With r2SCAN+rVV10, we obtain for InSn$_3$Bi [Pnma] a states at Fermi level with spin-orbit coupling of 0.49 per eV per atom.

With r2SCAN+rVV10, we obtain for Ag$_4$Sb$_3$Te$_8$ [C2/m] a states at Fermi level with spin-orbit coupling of 0.43 per eV per atom.

Calculations on ZrV$_6$Sn$_4$ [R$\bar{3}$m] with r²SCAN yield a states at Fermi level with spin-orbit coupling of 0.44 per eV per atom.

With r2SCAN+rVV10, we obtain for CaBi$_3$ [Cmcm] a states at Fermi level with spin-orbit coupling of 0.48 per eV per atom.

With r²SCAN, we obtain for W$_3$Ir$_5$ [Cmmm] a states at Fermi level with spin-orbit coupling of 0.57 per eV per atom and a cohesive energy with spin-orbit coupling of 7.10 eV/atom.

Calculations on TiPd12Sb3 [P4/mmm] with r²SCAN yield a states at Fermi level with spin-orbit coupling of 0.64 per eV per atom.

With r2SCAN+U, we obtain for CdFeTeO6 [P42nm] a states at Fermi level with spin-orbit coupling of 0.27 per eV per atom.

Calculations on Sc$_4$ZrPt$_5$ [P4/mmm] with r²SCAN yield a states at Fermi level with spin-orbit coupling of 0.66 per eV per atom and a cohesive energy with spin-orbit coupling of 5.95 eV/atom.

Calculations on Ba$_3$Pd$_2$Sb$_3$ [Cmcm] with r2SCAN+rVV10 yield a states at Fermi level with spin-orbit coupling of 0.23 per eV per atom.

With r²SCAN, we obtain for PtAl$_4$Ge [P4/mmm] a states at Fermi level with spin-orbit coupling of 0.20 per eV per atom.

With r²SCAN, we obtain for Rh2Sb [Fm-3m] a states at Fermi level with spin-orbit coupling of 0.40 per eV per atom.

With r²SCAN, we obtain for Cu$_8$Au$_2$Ge [C2/m] a states at Fermi level with spin-orbit coupling of 0.31 per eV per atom.